Compound & Space group & Case & Functional & Vacuum work function [eV] \\
\hline
Rh3Cu & R-3m & (11-20) surface, 6.7 Å film & hybrid DFT (HSE06) & 4.59 \\
VAu(010) slab & P2$_1$/m & 8.2 Å film & DFT (PBEsol) & 4.34 \\
W7Co6 & R-3m & (10-11) surface, 4.1 Å film & r²SCAN+rVV10 & 4.67 \\
NbSn(010) slab & Cmcm & 10.2 Å film & r²SCAN+SOC & 4.57 \\